{"formula": "SnSc2Sb2S8", "sg": "C2/m", "xc": "HSE06+D3", "cell volume per atom [A^3/atom]": 24.2}
{"formula": "Y2ZnAs2Se", "sg": "R3m", "xc": "r2SCAN+rVV10", "cell volume per atom [A^3/atom]": 23.9}